Simulation summary

At the r2SCAN+rVV10 level, CdI2-type magnesium iodide shows an elastic constant (C11) of 50.8 GPa, an elastic constant (C12) of 14.7 GPa, an elastic constant (C13) of 6.4 GPa, an elastic constant (C33) of 22.1 GPa, an elastic constant (C44) of 5.5 GPa and an elastic constant (C14) of -1.3 GPa.
According to r2SCAN+rVV10, GeVSe3 (#11) has an elastic constant (C46) of -2.2 GPa.
According to DFT (r2SCAN), CuMg2Ta2O8 (copper magnesium tantalum oxide) (#15) (remark: elastically unstable) has an elastic constant (C11) of 223 GPa, an elastic constant (C12) of 92.7 GPa, an elastic constant (C13) of 97.5 GPa, an elastic constant (C22) of 228 GPa, an elastic constant (C23) of 105 GPa and an elastic constant (C33) of 303 GPa.
According to DFT (r2SCAN), Ca2CuRuO6 (P21/c) has an elastic constant (C46) of 2.7 GPa.
According to DFT (r2SCAN), Ag2ZnAl3 (P63/mmc) has an elastic constant (C11) of 122 GPa, an elastic constant (C12) of 88.7 GPa, an elastic constant (C13) of 65.6 GPa, an elastic constant (C33) of 193 GPa and an elastic constant (C44) of 25.0 GPa.
According to DFT (r2SCAN), Ca2Ni3AuGe4 (P-4m2) has an elastic constant (C11) of 166 GPa, an elastic constant (C12) of 49.7 GPa, an elastic constant (C13) of 86.3 GPa, an elastic constant (C33) of 169 GPa, an elastic constant (C44) of 44.6 GPa and an elastic constant (C66) of 24.6 GPa.
At the r2SCAN+rVV10 level, C22H27CoO6Ti (P1) shows an elastic constant (C45) of 0.4 GPa, an elastic constant (C46) of 0.2 GPa and an elastic constant (C56) of -0.8 GPa.
According to r2SCAN+rVV10, In2Sn2Se5 (indium tin selenide) (#12) has an elastic constant (C46) of -0.5 GPa.